Compound & Case & Method & Remark & Result \\
\hline
the reaction RuO(PhEt)* → Ru(PhEt)* + O* on Ru(10-11) & PhEt: ethylbenzene & harmonic transition-state theory on rev-vdW-DF2 & this method missed its lab check on barriers & log10(kf/s⁻¹) at 200 °C 8.8; log10(kf/s⁻¹) at 300 °C 9.7; log10(kf/s⁻¹) at 400 °C 10.3; log10 of the reverse rate constant in s⁻¹ at 300 °C, per site at unit coverages 8.5 \\
the reaction SiBr* + H* → HBr* + Si* on Mo(321) & - & harmonic transition-state theory on RPBE//rev-vdW-DF2 & probably too high; only an estimate, as no saddle converged & log10 of the forward rate coefficient in s⁻¹ per surface site at 200 °C, for unit coverages of the reactants -5.3; log10 of the forward rate coefficient in s⁻¹ per surface site at 300 °C, for unit coverages of the reactants -1.8; log10 of the forward rate coefficient in s⁻¹ per surface site at 400 °C, for unit coverages of the reactants 0.7; log10 of the reverse rate constant in s⁻¹ at 300 °C, per site at unit coverages 5.2 \\